Calculated properties

crystal & symmetry & system & method & computed E$_{gap}$ [eV] \\
\hline
magnesium zinc oxide Mg$_2$ZnO$_3$ & Cc, monoclinic & +1.2% biaxial strain in the (001) plane & DFT-HSE06 & 4.03 \\
barium magnesium selenide BaMgSe$_2$ & Cmcm, orthorhombic & - & DFT (LDA) & 1.87 \\
TlNa$_2$PSe$_4$ & I-42m, tetragonal & - & BEEF-vdW & 1.86 \\
Cu$_2$AgSbSe$_4$ & I-42m, tetragonal & on the lattice of AgCu2PSe4 & DFT-HSE06 & 0.43 \\
ZrHf2SSe5 & P3m1 & at 0.5 GPa & DSH & 1.15 \\
RaZrO3 & Pm-3m & - & DFT (LDA) & 3.18 \\
scandium calcium bismuth oxide ScCa$_2$BiO$_6$ & R3, rhombohedral & +1.12% shear strain between [0001] and [11-20] & DFT-PBEsol & 2.27 \\
mercury lead telluride HgPbTe$_2$ & P-4m2, tetragonal & - & DFT-HSE06 & 0.44 \\